First-principles data

1. La2Cr2O3Se2 [I4/mmm], on the lattice of La2Cr2O3S2: PBEsol+U density of states N(E) averaged over approximately EF ± 0.2 eV 0.123 states/eV per atom, spin polarization near the Fermi level 100 %, maximum spin magnetic moment on a single atom 3.777 μB
2. Li2SOH2 [Pmn21]: DFT-LDA (remark: doubtful: it includes the strain energy of another functional's geometry) ΔHf -1.32 eV/atom
3. Mg2ZnC3N6 [C2/m]: BEEF-vdW calculated minimum direct band gap 3.207 eV
4. VMn3In2C2 [P3m1]: PET-OMat-S (machine-learned potential) ΔHf -0.12 eV/atom
5. InBSb2 [P-4m2], +2% uniaxial strain along [100]: r2SCAN meta-GGA density of states N(E) averaged over approximately EF ± 0.2 eV 0.088 states/eV per atom, ΔE vs. the undeformed cell 2.631 meV atom⁻¹, axial stress under uniaxial loading (tensile positive) 1.534 GPa
6. HP-bismuth oxide, -0.8% biaxial strain in the (0001) plane: r2SCAN meta-GGA (remark: without LO-TO splitting) highest optical phonon frequency at Γ 568 cm^-1
7. stannite Cu2ZnSiTe4 [I-42m], +0.75% uniaxial strain along [110]: PET-OMAD-S (machine-learned potential) (remark: without LO-TO splitting) highest optical phonon frequency at Γ 340 cm^-1
8. PdGe [P213], at 5 GPa: HSE12s calculated band gap 0.00 eV
9. Y2C3N6 [C2/m], -2.4% biaxial strain in the (001) plane: PET-OMat-S (machine-learned potential) mean atomic volume 12.5 Å³ per atom
10. Mg2Hg2Se3Te [P3m1]: N12-SX electron band mass 0.09 m₀
11. BaPtSn2Si [I4mm]: DFT (PBEsol) lowest ω_opt(Γ) (< 0 if imaginary) 86.37 cm^-1
12. LiYRhSb [F-43m]: PET-MAD-S 1.6 (machine-learned potential) longitudinal sound velocity vl (polycrystalline) 4.471 km s⁻¹, polycrystalline shear wave velocity 2.265 km s⁻¹, θD^el 286.9 K
13. Cd2HgS2Se [Cm]: PET-MAD-S 1.6 (machine-learned potential) maximum zone-centre vibrational frequency of the computational cell 279.3 cm^-1
14. GdCo2IrPt2 [Imma]: DFT (PBEsol) ΔHf -0.37 eV/atom
15. Al2CS [I-42d]: SCAN (remark: doubtful: it includes the strain energy of another functional's geometry) ΔHf -0.76 eV/atom
16. Ga3NPAs [Imm2]: DFT (PBEsol) bulk modulus 97 GPa
17. Si2CGe [Pmn21], +2.4% uniaxial strain along [010], other dimensions held: DFT (PBEsol) calculated band gap 0.00 eV
18. BaCa2As2 [P-3m1]: HSE06 hybrid DFT mean atomic volume 33.0 Å³ per atom
19. SnO2 (tin dioxide) [Ibam]: r2SCAN+D3(BJ) (remark: without LO-TO splitting) highest optical phonon frequency at Γ 891 cm^-1; vs observed: SnO2 (rutile, P42/mnm): highest zone-centre phonon = 782 cm⁻¹ (single crystal, B2g)
20. BaAu2Si [Pmmn]: r2SCAN meta-GGA density 9.211 g/cm³, mean distance to the closest neighbouring atom 2.732 Å, unit-cell edge length a 4.552 Å, lattice parameter b 6.991 Å, lattice parameter c 6.336 Å, average distance from the Au site to its 6 nearest neighbors 2.775 Å
21. SiSn [P63mc], +1% biaxial strain in the (0001) plane: PET-OMAD-S (machine-learned potential) lowest ω_opt(Γ) (< 0 if imaginary) 27.21 cm^-1
22. V (vanadium) [Im-3m], -0.75% uniaxial strain along [111]: TASK ρ0 × λ (∥ c) 3.561 10⁻¹⁶ Ω m²
23. Zr2MoS6 [C2/m]: optB88-vdW (remark: doubtful: it includes the strain energy of another functional's geometry) ΔHf -1.36 eV/atom
24. half-Heusler VFeSb, +1.5% uniaxial strain along [001], other dimensions held: PET-OMat-S (machine-learned potential) ΔE vs. the undeformed cell 2.967 meV atom⁻¹, axial stress under uniaxial loading (tensile positive) 3.842 GPa
25. La2CuNiSb2 [P-6m2]: PET-OMat-S (machine-learned potential) isotropic shear modulus μ (Hill approximation) 37.43 GPa, Young's modulus (Voigt–Reuss–Hill average) 96.42 GPa, elastic tensor component C11 136.0 GPa, elastic tensor component C12 68.90 GPa, elastic tensor component C13 49.65 GPa, elastic tensor component C33 93.36 GPa
26. Na2K2SSe [P4mm]: HSE06 hybrid DFT calculated minimum direct band gap 2.542 eV
27. Pb4Ge2S3Se3 [C2/m]: MACE-MPA-0 (machine-learned potential) (remark: without LO-TO splitting) highest optical phonon frequency at Γ 207 cm^-1
28. orthorhombic barium metasilicate: r2SCAN meta-GGA average electronic part of the relative permittivity 2.842, mean long-wavelength refractive index 1.686; vs observed: refractive index = 1.67
29. Al3B2P3As2 [R3m], -1.5% biaxial strain in the (0001) plane: HSE06 hybrid DFT strain perpendicular to the (0001) plane 0.621 %
30. Na2SnTeO6 [R-3]: HSE06 hybrid DFT (remark: without LO-TO splitting) highest optical phonon frequency at Γ 847 cm^-1
31. Ba2AlSi3 [Imm2], on the lattice of Ca2AlSi3: r2SCAN meta-GGA density of states N(E) averaged over approximately EF ± 0.2 eV 0.423 states/eV per atom, free-carrier plasma energy averaged over all directions 2.987 eV, orientation-averaged ρλ product 25.82 10⁻¹⁶ Ω m²
32. Ba3SrBe2As4 [Cm]: HSE06 hybrid DFT alloy formation enthalpy from the Cmc21 parent compounds Sr2BeAs2 and Ba2BeAs2 8.022 meV atom⁻¹